Q: What does r²SCAN molecular dynamics give for the recoil ejection of WF from the surface of initially bare W(110), then modified (added F: 1.2 per nm²) (kick along the outward normal to the group WF as a whole with ligands that it shared with its neighbours, which has 10 W-W and 1 F-W bonds to the surface and whose W lies 1.62 Å below the highest atom, 0.85 nm² cell at 0 K) (remark: not checked against measurements)?
A: The outward kinetic energy left to the WF once it has escaped (estimated after a recoil of 11.43 eV) is 0.25 eV, the outward kinetic energy left to the WF once it has escaped (estimated after a recoil of 12.13 eV) is 0.94 eV and the outward kinetic energy left to the WF once it has escaped (estimated after a recoil of 14.65 eV) is 3.33 eV.